Calculated properties

crystal  space group  functional  remark  mixing energy relative to Al2PAs and Ga2PAs in the Pmn21 structure [meV/atom]
GaAl3P2As2  #6  AM05  doubtful: it includes the strain energy of another functional's geometry  -0.336